Task: estimate the optB88-vdW result for Sc2Pt2Ga3Al intermetallic (Cm, monoclinic).
Answer: near-Fermi-level density of states (DOS, window half-width ≈ 0.4 eV) 0.402 states/eV per atom

Task: estimate the rVV10 result for a neutral Zn vacancy in ZnC (P-3m1) (36-atom cell).
Answer: near-Fermi-level density of states (DOS, window half-width ≈ 0.4 eV) 0.178 states/eV per atom

Task: estimate the PBEsol result for TaMo2 intermetallic (I4/mmm, tetragonal).
Answer: near-Fermi-level density of states (DOS, window half-width ≈ 0.4 eV) 0.471 states/eV per atom

Q: What does r2SCAN give for a neutral In-on-Hf antisite in HfMn4In (F-43m) (24-atom cell)?
A: The near-Fermi-level density of states (DOS, window half-width ≈ 0.4 eV) is 0.601 states/eV per atom, the spin polarization around the Fermi energy is -13.06 % and the largest atomic spin magnetic moment is 3.734 μB.

Q: What does HSE06 give for substitutional Te on the S site in copper aluminum sulfide Cu3AlS4 (I-42m, tetragonal) (1 in 16)?
A: The near-Fermi-level density of states (DOS, window half-width ≈ 0.4 eV) is 0.491 states/eV per atom.

Task: estimate the PBEsol result for the iron nickel phosphide FeNi5P (P4/mmm, tetragonal).
Answer: near-Fermi-level density of states (DOS, window half-width ≈ 0.4 eV) 0.648 states/eV per atom, spin polarization around the Fermi energy -32.54 % and largest atomic spin magnetic moment 3.071 μB

Q: What does PBEsol+SOC give for Cd substituting for Zr in beta-ZrSi (Cmcm) (25% Cd)?
A: The near-Fermi-level density of states (DOS, window half-width ≈ 0.4 eV) is 0.466 states/eV per atom.

Q: What does r2SCAN give for SnNi2Se2S (C2/m, monoclinic)?
A: The near-Fermi-level density of states (DOS, window half-width ≈ 0.4 eV) is 0.533 states/eV per atom, the shear modulus (VRH average) is 29.12 GPa, the Hill-averaged Young's modulus is 75.83 GPa, the maximum zone-centre phonon frequency ω_max of the modelled cell is 326.9 cm^-1, the mixing enthalpy with respect to P-3m1 SnNi2Se3 and P-3m1 SnNi2S3 is 18.18 meV/atom and the ν (Hill average) is 0.302.

Task: estimate the BEEF-vdW result for Zr2Pd9Al (P4/mmm).
Answer: near-Fermi-level density of states (DOS, window half-width ≈ 0.4 eV) 0.302 states/eV per atom

Q: What does HSE06 give for Mg5Zn4Al4 intermetallic (I4/m, tetragonal)?
A: The near-Fermi-level density of states (DOS, window half-width ≈ 0.4 eV) is 0.326 states/eV per atom.

Q: What does r2SCAN give for the strontium gold gallium germanide Sr2AuGa4Ge3 (P-4m2, tetragonal)?
A: The near-Fermi-level density of states (DOS, window half-width ≈ 0.4 eV) is 0.287 states/eV per atom.

Q: What does r2SCAN give for a neutral Si vacancy (site 7 of 8) in HfTiNi2Si8 (P1) (36-atom cell)?
A: The near-Fermi-level density of states (DOS, window half-width ≈ 0.4 eV) is 0.388 states/eV per atom.

Task: estimate the mBEEF result for Au substituting for Ni (next to 4 Fe and 8 Ni) in FeCo2Ni2 (I4mm) (25% Au).
Answer: near-Fermi-level density of states (DOS, window half-width ≈ 0.4 eV) 0.800 states/eV per atom, spin polarization around the Fermi energy -65.52 %, net μ_spin per cell 15.1 μB and largest atomic spin magnetic moment 2.937 μB

Task: estimate the HSE06 result for substitutional Ge on the Ga site in HfFeCoGa intermetallic (F-43m, cubic) (1 in 8).
Answer: near-Fermi-level density of states (DOS, window half-width ≈ 0.4 eV) 0.522 states/eV per atom

Q: What does HSE06 give for a neutral Se-on-Cd antisite (site 1 of 2) in Cd3SnSe4 (P4/mmm) (32-atom cell)?
A: The near-Fermi-level density of states (DOS, window half-width ≈ 0.4 eV) is 0.061 states/eV per atom.

Task: estimate the r2SCAN result for Nb4Co2Ag intermetallic (Cmmm, orthorhombic).
Answer: near-Fermi-level density of states (DOS, window half-width ≈ 0.4 eV) 0.959 states/eV per atom and mixing enthalpy with respect to P6/mmm Nb4Co3 and P6/mmm Nb4Ag3 71.90 meV/atom

Q: What does HSE06 give for Sn substituting for As in Ba2As (Pnma) (1 in 8)?
A: The near-Fermi-level density of states (DOS, window half-width ≈ 0.4 eV) is 0.615 states/eV per atom.

Task: estimate the PBEsol result for NbMnAu2 (P4/mmm).
Answer: near-Fermi-level density of states (DOS, window half-width ≈ 0.4 eV) 0.744 states/eV per atom and largest atomic spin magnetic moment 3.771 μB

Task: estimate the HSEsol result for Al substituting for Si in Y3Si2 (P4/mbm) (6.25% Al).
Answer: near-Fermi-level density of states (DOS, window half-width ≈ 0.4 eV) 0.610 states/eV per atom

Task: estimate the HSE06 result for a neutral Rh-on-Cu antisite (site 1 of 2) in TaRhCu2 intermetallic (I-4m2, tetragonal) (36-atom cell).
Answer: near-Fermi-level density of states (DOS, window half-width ≈ 0.4 eV) 0.337 states/eV per atom

Q: What does LDA give for Si4CSn3 (Pmm2, orthorhombic)?
A: The near-Fermi-level density of states (DOS, window half-width ≈ 0.4 eV) is 0.183 states/eV per atom.

Task: estimate the HSE06 result for the magnesium molybdenum fluoride MgMoF6 (R-3, rhombohedral).
Answer: near-Fermi-level density of states (DOS, window half-width ≈ 0.4 eV) 0.000 states/eV per atom and largest atomic spin magnetic moment 1.289 μB

Q: What does r2SCAN give for substitutional Ge on the Al site (site 2 of 5) in CoAl7 intermetallic (P2/m, monoclinic) (3.57% Ge)?
A: The near-Fermi-level density of states (DOS, window half-width ≈ 0.4 eV) is 0.418 states/eV per atom.

Q: What does optB88-vdW give for a neutral Ga-site vacancy in silver gallium telluride AgGaTe2 (R3m, rhombohedral) (28-atom cell)?
A: The near-Fermi-level density of states (DOS, window half-width ≈ 0.4 eV) is 0.354 states/eV per atom.